DFT results

Formula  Space group  Functional  Result
B2 La3 N4  #71  r²SCAN  shear modulus G 78.7 GPa; modulus of elasticity in tension 200 GPa
As1 Cl3 K4 Mn1  #129  GGA-PBE  E_form -1.36 eV/atom